DFT results

crystal  space group  system  method  remark  result
thermal ALD of IrSi on Si-terminated IrSi(011) (axes b < a < c) from Ir(CH2CHCH2)(CO)3, then SiH2I2  -  doses: 10 Pa for 2 s then 100 Pa for 10 s, with 5 s purges  a mean-field microkinetic model on r2SCAN+rVV10//rev-vdW-DF2 (worse than guessing on published processes)  this model missed its lab check; growth from the precursor alone may be false; the model has no sink for the precursor's carbon, so any that stays limits growth; some by-products' volatility is assumed; unlimited, CVD-like growth from an endless supply of gas, off the film's composition, with solid SiC favoured  net Ir growth per cycle (300 °C) 2.0 atoms/nm²; net Si growth per cycle (300 °C) 3.4 atoms/nm²
aqueous cleavage of the Si-O bond of Si(OH)3-OSi(OH)3 (a cluster model of SiO2) by water (helped by acetic acid)  -  1 M etchant, 3 more waters treated explicitly, associative channel, distinct from the lowest-lying path found  PBE0-D3(BJ)/SMD//B3LYP-D4  this method missed its lab check  Gibbs energy barrier at 25 °C (largest rise from the reactants or any minimum reached first) 83.7 kJ/mol
tetragonal tin monophosphide  -  -  r2SCAN  not checked against measurements  share of the Fermi surface area (open sheets) 100 %
SiH3CH3* → CH3* + SiH3* on Ni/Si-terminated NiSi(111)  -  -  RPBE//rev-vdW-DF2  the reactant is unbound in this method, so this means little  activation barrier from the adsorbed reactant 1.51 eV
ferroelectric Pca21-phase Hf0.25Zr0.75O2 with uncompensated V_O (6.25% of O sites)  -  stress-free, Zr24Hf8O60 SQS supercell, one configuration  PBEsol  not checked against measurements  mean static permittivity (at fixed strain) 25.8; mean optical permittivity 6.73; static permittivity along the long axis a (at fixed strain) 22.6; static permittivity along b (at fixed strain) 27.6; static permittivity along the polar axis c (at fixed strain) 27.2
the gas-phase dissociative electron attachment e⁻ + PH2Me → PHMe + H⁻  -  -  r2SCAN-D4//ωB97X-D3(BJ)  not checked against measurements  thermochemical threshold energy at 0 K 2.60 eV
bare (111)-oriented rhodium surface  -  W atom (bonded to 6 F, and to Rh of the surface) of intact adsorbed WF6, adsorbed at an areal density of 1.01/nm²  PBEsol ΔSCF on r2SCAN+rVV10 geometries  its lab check passed, but had no case like this; its calibration, in a metal, may not carry over; less sure for a transition metal in a compound  core-level W 4f7/2 binding energy (from the Fermi level, calibrated to one measured line) 34.07 eV
an isolated pair of neutral N and Au atoms  -  lowest electronic state found, the interaction energy over the bare nuclei's repulsion  scalar-relativistic r2SCAN  not checked against measurements  screening function (1.1 Å apart) 0.00419; screening function (1.2 Å apart) 0.00251; screening function (1.3 Å apart) 0.00136; screening function (1.4 Å apart) 0.000582; screening function (1.5 Å apart) 7.57e-05; screening function (1.6 Å apart) -0.000239
titanium mononitride (TiN)  Fm-3m, no. 225  isolated 0.21 nm thick (100) slab, 1 monolayer  r2SCAN  not checked against measurements; magnetic here, unlike the bulk, perhaps spuriously  excess energy over the bulk crystal (0 K) 1.044 eV/atom; excess energy per nominal surface area (0 K) 1.86 J/m²
the reaction Ru(cymene)(chd)* → Ru(cyclo[C(CH(CH3)2)CHCHC(CH2)CHCH])(chd)* + H* on Ru(0001) precovered with 5.7 NH per nm²  -  1.59 nm² cell, chd: 1,3-cyclohexadiene, cymene: p-cymene  RPBE//rev-vdW-DF2  any barrier to entering the layer is left out  energy of the transition state relative to the gas-phase reactant 2.33 eV
the gas-phase reaction Zr(NEt2)4 → Zr(NEt2)3 + NEt2  -  -  a collision-limit estimate on PBE0-D3(BJ)  not checked against measurements  log10 of an upper bound on the high-pressure rate constant in s⁻¹ (200 °C) -18.2; log10 of an upper bound on the high-pressure rate constant in s⁻¹ (300 °C) -11.4; log10 of an upper bound on the high-pressure rate constant in s⁻¹ (400 °C) -6.7
SrPd2Si2  I4/mmm, no. 139  r²SCAN geometry  r2SCAN + SOC  -  ballistic conductance per area (across the (001) plane) 0.609 ×10¹⁵ S/m²; ballistic conductance per area (across the (100) plane) 0.688 ×10¹⁵ S/m²; ballistic conductance per area (across the (110) plane) 0.666 ×10¹⁵ S/m²; ballistic conductance per area (across the (101) plane) 0.691 ×10¹⁵ S/m²; ballistic conductance per area (across the (111) plane) 0.680 ×10¹⁵ S/m²
an isolated pair of neutral Sr and Ag atoms  -  lowest electronic state found, relative to the separate atoms  scalar-relativistic r2SCAN  not checked against measurements  interaction energy (2.2 Å apart) 0.298 eV; interaction energy (2.4 Å apart) -0.735 eV; interaction energy (2.6 Å apart) -1.235 eV
ordered Hf0.5Zr0.5O2  Pc, no. 7  aluminum-on-hafnium substitution neighboring an aluminum-on-zirconium substitution, polar orthorhombic phase, Hf and Zr in alternate (001) planes, charge -2, atom: Al with 6 O at 1.88 to 2.16 Å, part of the defect  r2SCAN  -  Bader charge of Al (ground state) 2.52 e
bismuth-doped SiGe (F-43m) with a dopant concentration of 2.2×10²⁰ atoms/cm³ (0.926% of the silicon replaced)  -  ordered alloy phase, periodic dopants in the neutral charge state, undoped r2SCAN lattice vectors, spin-orbit effects omitted  LAK on r2SCAN geometries  not checked against measurements  band velocity relative to the undoped band's (corrected for the array's band folding, at the Fermi surface) 1; spectral weight kept by the unfolded band (at the Fermi surface) 83 %; share of the band on Bi (at the Fermi surface) 1.4 %; share of the band on the replaced atom before doping (at the Fermi surface) 0.4 %
free-standing (010) slab of antipolar orthorhombic (Pbca) ZrO2 with 6 cation layers  -  +3% biaxially strained bare slab, indexed to a 10.1 × 5.3 × 5.1 Å cell  r2SCAN+rVV10  not checked against measurements; it may have no barrier to the lower form; only metastable  spacing between cation layers 1 and 2 (counted from the surface, mean of both faces) 2.546 Å; spacing between cation layers 2 and 3 (counted from the surface, mean of both faces) 2.668 Å; spacing between cation layers 3 and 4 (counted from the surface, mean of both faces) 2.568 Å
a-Al2O3 slab with 7.2 surface OH per nm²  -  reaction [C6H5S]* + MoO2Cl2 → Cl* + [C6H5S]MoO2Cl at a full inhibitor layer of benzenethiol (bound by PhSH + OH* → C6H5S* + H2O; 2.7 per nm²), less one molecule per cell,, 1.11 nm² slab cell, gas phase at 10 Pa  transition-state theory on optB88-vdW//r2SCAN+rVV10  not checked against measurements; one patch of a glass that a learned potential made; the slab has a lower form; with estimated vibrations  Arrhenius activation energy of desorption of the gaseous product (400 °C) 0.84 eV; log10 of the rate constant of desorption of the gaseous product in s⁻¹ (400 °C) 12.0
HfO2(-111) (monoclinic, hydroxylated, terminal OH 2.3/nm², bridging OH 2.3/nm²)  -  band of the Hf-O stretch of OH bonded to Hf (one mode per cell) at the reacting site before the step (O)2HfCl2* + H2O → (O)2HfCl(OH)* + HCl (earlier: HfCl4 binds at O-H and loses Cl as HCl, then the grafted group loses Cl as HCl to another O-H), 1.3 nm² surface cell  PBEsol  not checked against measurements  infrared intensity (per cell, field normal to the surface) 32 km/mol
reduced-density amorphous InGaZnO4 (ρ = 5.53 g cm⁻³)  -  O atom (bonded to 2 In and 2 Zn at 2.02 to 2.19 Å), defect-free, melt-quenched sample 7  HSE06 on r2SCAN geometries  such values missed their lab check; a learned potential made the glass  quadrupole coupling C_Q of ¹⁷O 1.51 MHz
SiO2(101) (α-cristobalite, 4.9 Cl nm⁻²)  -  surface O atom (bonded to 2 Si; 2.3 Å below the surface's top heavy atom; one of 8 alike)  r2SCAN ΔSCF on r2SCAN+rVV10 geometries  its lab check passed, but had no case like this  core-level O 1s binding energy (from the vacuum level, calibrated to one measured line) 538.48 eV; core-level O 1s binding-energy shift (relative to the substrate's own line) 0.03 eV; initial-state part of the O 1s shift (relative to the substrate's own line) -0.01 eV; final-state (screening) part of the O 1s shift (relative to the substrate's own line) 0.04 eV
wurtzite ZnO  P63mc  N on O's site next to a vacancy of O, charge +2, spin 1/2, about Cs symmetry, nucleus: Zn with 3 O at 1.95 to 1.97 Å and 1 N at 2.06 Å, 2.06 Å from the atom with the most spin, mean of 2 alike  HSE06  the isotropic part lacks core polarization  isotropic ⁶⁷Zn hyperfine coupling a -6.95 MHz; axial ⁶⁷Zn hyperfine coupling b (A∥ = a + 2b) 7.62 MHz
O-vacancy defect in amorphous Ga2O3  -  31 electron-trapping sites sampled, Fermi level at the CBM  HSE06 (relaxed in HSE06)  a learned potential made the glass; not checked against measurements  share of sites whose stable charge is 0 97 %; share of sites whose stable charge is +2 3 %
amorphous In-Ga-Zn oxide (In:Ga:Zn = 1:3:6)  -  Zn atom (neighbours O at 1.92, 1.97 and 1.98 Å; nearest metal Zn at 2.99 Å; 1.75 Å from the defect) at an O vacancy (charge +1; the missing O was bonded to 1 Ga and 2 Zn; nearest metals Zn at 1.8 Å, Ga at 1.8 Å, Ga at 2.8 Å, Zn at 2.9 Å and Zn at 3.4 Å)  r2SCAN  a learned potential made the glass; it may ionize in a larger cell; this form is never the stable one in HSE06  net s spin on the atom (in its PAW sphere) 0.054 electrons; net p spin on the atom (in its PAW sphere) 0.045 electrons; net d spin on the atom (in its PAW sphere) 0.001 electrons
MgO  Fm-3m  Cr on Mg's site, in the growth that favours it most, with chemical potentials relative to the elements of 0 eV for Cr and -1.74 eV for Mg  r2SCAN with HSE06 band edges  an unsure finite-size correction; not checked against measurements  formation energy with Fermi level at valence band top (charge +3) -4.58 eV